Simulation summary

Mg$_2$AgInS$_4$ (space group I-42m, tetragonal) was studied in HSE06, where its theoretical E$_g$ (direct) equals 2.843 eV.
BeMg$_3$Se$_2$Te$_2$ (space group Pmm2, orthorhombic) was studied in vdW-DF-cx, where its theoretical E$_g$ (direct) equals 2.041 eV.
PdAuZn (space group I4mm, tetragonal) was studied in PET-OMAD-S (machine-learned potential), where its mean atomic volume equals 14.8 A^3/atom.
Al$_3$B$_2$P$_5$ (space group R3m, rhombohedral) was studied in TASK, where its m$_e$* equals 0.34 mₑ.
Ba$_2$Sr$_2$SbBr$_5$ (space group Immm, orthorhombic) was studied in r²SCAN, where its m$_e$* equals 0.45 mₑ.
Within r²SCAN+SOC, ordered In$_{0.8}$Al$_{0.2}$P (space group R3m, rhombohedral) is found to have a m$_h$* (harmonic average over directions) of 0.240 mₑ.
Within MVS, ScAlN2 (space group R3m) (-3% biaxial strain in the (11-20) plane, other dimensions held) is found to have a theoretical E$_g$ (direct) of 3.747 eV.
MoN$_2$ (space group P6$_3$/mmc, hexagonal) (at p = 2.5 GPa) was studied in DD-RSH-CAM, where its theoretical E$_g$ (direct) equals 1.483 eV.
rocksalt CaO was studied in PBEsol0, where its theoretical E$_g$ (direct) equals 6.389 eV. As measured, it has a smallest direct gap of 6.88 eV (NaCl type, single crystal, 2 K, direct gap at X point).
Within HSE06+D3(BJ), ZrNb2ReS8 (space group P3m1) (+0.8% biaxial strain in the (0001) plane) is found to have a magnetic moment per atom of 0.13 μ_B/atom.
Within MACE-MPA-0 (machine-learned potential), Sc$_2$IrAg (space group P4/mmm, tetragonal) is found to have a mean atomic volume of 18.5 A^3/atom.
Within MACE-MPA-0 (machine-learned potential), BSiGeP (space group Cc, monoclinic) is found to have a mean atomic volume of 15.9 A^3/atom.
RbRhSe$_2$ (space group R-3m, rhombohedral) was studied in vdW-DF3-opt2, where its mean atomic volume equals 23.8 A^3/atom.
Within SevenNet-l3i5 (machine-learned potential), Mo4Cr (space group I4/m) is found to have a mean atomic volume of 15.1 A^3/atom.
Within PBEsol, alpha-B (space group R-3m, rhombohedral) (uniaxially strained by +2.25% along [11-20]) is found to have a strain energy of 4.451 meV per atom and a σ (uniaxial, tension positive) of 8.436 GPa.
Within r²SCAN, Rb$_2$KNa$_3$F$_6$ (space group C2, monoclinic) (remark: doubtful) is found to have a m$_h$* (harmonic average over directions) of 3.660 mₑ.